TaN, (11-20) film, about 7 Å thick, with W for the outermost Ta | GGA-PBE | mean density of states in a window of roughly ±0.2 eV centred on EF: 0.518 states/eV per atom
BC8 Si, neutral single vacancy, 32-atom supercell, referenced to the pure elements | GGA-PBE | formation enthalpy: 1.89 eV [observed: Si (Fd-3m): vacancy formation energy 3.6 eV (error 0.2 eV)]
PbSnSSe (11-20) surface [R3m], thickness t = 8.4 Å | HSE06@PBE | calculated min. direct gap: 1.532 eV
InGaSe2 [C2/m], 2D sheet, thickness of 2 layers | HSE06@PBE | calculated band gap: 1.72 eV
Ag3PS4 (100) surface [Pmn2_1], thickness t = 11.3 Å | PBE0@PBE | ionization energy: 6.80 eV
PdNi2 [P-3m1], (10-10) surface, 9.1 Å film | GGA-PBE (remark: doubtful) | surface energy per unit area: 1.72 J/m^2
Ba2Pd4Bi3As [I4mm] | rVV10 (remark: doubtful: it includes the strain energy of another functional's geometry) | formation energy from the elements: -0.50 eV/atom
TaW3S4Se4 [P3m1], Sb at the W position (site 1 of 3), 1 in every 9 substituted | PBE+D3(BJ) | cell length a: 3.291 angstrom | unit cell dimension c: 24.75 angstrom | average distance from the impurity site to the 6 nearest atoms: 2.721 angstrom | relative variation of the volume per atom: 2.156 %
CaFe2PAs [I4mm] | DFT-LDA (remark: doubtful: it includes the strain energy of another functional's geometry) | formation energy from the elements: -0.74 eV/atom
Pb6S5Se (10-10) surface [P-3m1], thickness t = 3.7 Å | GGA-PBE | surface energy per unit area: 0.37 J/m^2
TiO2(B) [C2/m], (100) facet, thickness t = 17.5 Å | BLYP (remark: doubtful: it includes the strain energy of another functional's geometry) | surface energy per unit area: 0.71 J/m^2 [observed: TiO2 (rutile, P42/mnm): mean surface energy 2.2 J/m² (surface enthalpy)]
Sb2Se3 [Pnma], 2D sheet, 1 monolayer | DFT-LDA (remark: doubtful: it includes the strain energy of another functional's geometry) | formation energy from the elements: -0.12 eV/atom